First-principles data

With hybrid DFT (HSE06), we obtain for Cs2LiSb (Cmcm) a ρ of 3.717 g/cm³, an average distance from each atom to its closest neighbor of 3.298 Å, a unit-cell parameter a of 11.72 Å, a b of 8.864 Å, a lattice constant c of 6.786 Å and a Cs–neighbour distance averaged over the 13 closest atoms of 4.182 Å.
Calculations on Hf3Ta3Zr2V (R3) with DFT-PBEsol yield a ρ of 12.58 g/cm³, an average distance from each atom to its closest neighbor of 2.758 Å, a unit-cell parameter a of 8.246 Å, a lattice constant c of 8.823 Å, a Zr–neighbour distance averaged over the 11 closest atoms of 3.051 Å and a V–neighbour distance averaged over the 11 closest atoms of 2.937 Å.
Calculations on monoclinic PdSiSe3 (No. 12) with r2SCAN+rVV10 yield a ρ of 5.153 g/cm³, an average distance from each atom to its closest neighbor of 2.322 Å, a unit-cell parameter a of 14.62 Å, a b of 3.582 Å, a lattice constant c of 9.490 Å and a β angle of the conventional unit cell of 105.6 deg.
Calculations on tetragonal Hf5VNb2Co4 (No. 139) with DFT-PBEsol yield a ρ of 11.79 g/cm³, an average distance from each atom to its closest neighbor of 2.700 Å, a unit-cell parameter a of 4.344 Å, a lattice constant c of 20.37 Å, a V–neighbour distance averaged over the 14 closest atoms of 2.804 Å and a Hf–neighbour distance averaged over the 14 closest atoms of 2.970 Å.
Calculations on cubic MgNiH3 (No. 221) with DFT (r2SCAN) yield a ρ of 3.944 g/cm³, an average distance from each atom to its closest neighbor of 1.791 Å and a Mg–neighbour distance averaged over the 12 closest atoms of 2.340 Å.
Calculations on K2MgSnS4 (I-42m) with DFT (r2SCAN) yield a ρ of 2.893 g/cm³, an average distance from each atom to its closest neighbor of 2.643 Å, a unit-cell parameter a of 7.807 Å, a lattice constant c of 6.581 Å and a K–neighbour distance averaged over the 10 closest atoms of 3.337 Å.
Calculations on monoclinic YScTe4 (No. 15) with DFT (r2SCAN) yield a ρ of 5.996 g/cm³, an average distance from each atom to its closest neighbor of 2.942 Å, a unit-cell parameter a of 7.057 Å, a b of 14.29 Å, a lattice constant c of 7.524 Å and a β angle of the conventional unit cell of 109.8 deg.
With DFT (r2SCAN), we obtain for LaPtSiGe (Amm2) a ρ of 8.837 g/cm³, an average distance from each atom to its closest neighbor of 2.660 Å, a unit-cell parameter a of 4.351 Å, a b of 4.400 Å, a lattice constant c of 17.07 Å and a Ge–neighbour distance averaged over the 3 closest atoms of 2.496 Å.